DFT results

At the r2SCAN+U level, VO$_2$(B) (C2/m) shows a stiffness coefficient c$_{44}$ of 61.9 GPa, a stiffness coefficient c$_{55}$ of 49.2 GPa, a stiffness coefficient c$_{66}$ of 55.6 GPa, a stiffness coefficient c$_{15}$ of -6.1 GPa, a stiffness coefficient c$_{25}$ of -3.2 GPa and a stiffness coefficient c$_{35}$ of -10.0 GPa.
At the r2SCAN level, monoclinic Ni$_5$Ge (C2/m) shows a ħω_p of 4.70 eV, an RMS Fermi velocity of 3.21 ×10⁵ m/s, a resistivity–mean free path product (ρλ) of 9.16 ×10⁻¹⁶ Ω m², a min. plasma freq. of 4.20 eV, a largest intraband plasma frequency of 5.17 eV and a resistivity × MFP along the best axis of 8.59 ×10⁻¹⁶ Ω m².
According to r2SCAN+rVV10, CsGaS2-mC16 (C2/c) has a normalized first moment of the occupied S 3p projected density of states about the VBM of -1.48 eV.
At the r2SCAN+U level, monoclinic Co$_2$F$_5$ (Cc) shows a V/N of 12 A^3/atom.
At the r2SCAN level, monoclinic Sc$_2$Ti$_3$TaN$_6$ (C2/m) shows a total DOS at the Fermi energy calculated with SOC of 0.31 per eV per atom and a cohesion energy calculated with SO coupling of 6.75 eV/atom.
According to r2SCAN+rVV10, monoclinic KNa$_3$Zr$_2$Se$_6$ (C2/m) has a hole effective mass at 9° from the normal to the ab plane of 0.67 m_0, a hole effective mass at 9° from the a axis of 1.0 m_0 and a m$_h$* along b of 2.2 m_0.
According to r2SCAN, monoclinic Au$_3$SnP$_7$ (P2$_1$/m) has a stiffness coefficient c$_{11}$ of 171 GPa, a stiffness coefficient c$_{12}$ of 61.9 GPa, a stiffness coefficient c$_{13}$ of 48.6 GPa, a stiffness coefficient c$_{22}$ of 158 GPa, a stiffness coefficient c$_{23}$ of 42.2 GPa and a stiffness coefficient c$_{33}$ of 216 GPa.
At the r2SCAN+rVV10 level, rhombohedral Sr$_2$FeIr (R3m) shows a stiffness coefficient c$_{11}$ of 85.4 GPa, a stiffness coefficient c$_{12}$ of 36.7 GPa, a stiffness coefficient c$_{13}$ of 10.0 GPa, a stiffness coefficient c$_{33}$ of 33.2 GPa, a stiffness coefficient c$_{44}$ of 4.5 GPa and a stiffness coefficient c$_{14}$ of 1.5 GPa.